First-principles data

* A-lanthana: DD-r2SCANH calculated min. direct gap 6.176 eV; vs experiment: La2O3 (C-form, Ia-3): optical gap = 5.6 eV (film, onset of strong absorption, UV absorption edge)
* Li2TiBr6 in P-31m, on the lattice of Li2HfBr6: MACE-MPA-0+D3(BJ) (machine-learned potential) bulk modulus B0 13 GPa
* tetragonal Pb₄GeSTe₄ in I4mm, No. 107: HSE12 calculated min. direct gap 0.831 eV
* tetragonal NiCoGe in I4mm, No. 107: hybrid DFT (HSE06) (remark: doubtful: it relaxed to a cell whose proportions differ from the given one's by over 8%) net spin moment 0.7 Bohr magnetons per atom
* Ag5PdAl9 in R3, +2.4% biaxial strain in the (10-10) plane: DFT (r2SCAN) volume per atom 18 Å^3/atom
* GaIn3AlN5 in R3m: SevenNet-0 (machine-learned potential) elastic stiffness constant C44 48.96 GPa, VRH Poisson's ratio 0.312, Vickers hardness predicted by an empirical model 9.010 GPa, longitudinal wave velocity of the polycrystalline aggregate 6.012 km s⁻¹, polycrystalline transverse sound velocity 3.145 km s⁻¹, Debye temperature ΘD from the average sound velocity 433.9 K
* trigonal PdTeSe in P-3m1, No. 164: rMS-RPBEl density of states within about 0.4 eV of the Fermi energy 0.436 states/eV per atom
* tetragonal Pb₂GaO₃Br in P4/nmm, No. 129, at a pressure of 9 GPa: GLLB-SC me* 0.34 mₑ
* BaCd3O4 in Cmmm: mBEEF ΔEf -1.5 eV per atom
* trigonal Ti₃TaAl₂N₂ in P3m1, No. 156: DFT (PBEsol) density of states within about 0.4 eV of the Fermi energy 0.421 states/eV per atom
* Nb₇Co₆ μ phase: hybrid DFT (HSE06) calculated electronic band gap 0.0 eV
* monoclinic MnCo₄Pt in P2/m, No. 10, under uniaxial strain of +4.5% in the [100] direction: DFT (PBEsol) net spin moment 1.7 Bohr magnetons per atom